DFT results

According to MACE-MPA-0 (machine-learned potential), orthorhombic ordered AlP<sub>0.25</sub>As<sub>0.75</sub> (space group Amm2) (-2.4% biaxial strain parallel to (001)) has an average volume per atom of 22.2 Å³/atom.
According to PBE+D3(BJ), monoclinic WSnS<sub>4</sub> (space group P2/m) has an average volume per atom of 20.5 Å³/atom.
According to GFN1-xTB (tight binding), trigonal Sn<sub>7</sub>Ge<sub>3</sub>Si<sub>2</sub> (space group P3m1) (uniaxial strain ∥ [1-100]: -1.6%) has an average volume per atom of 29.0 Å³/atom.
At the optB86b-vdW level, Zn3GeSSe2Te (space group Pm) shows an average volume per atom of 23.7 Å³/atom.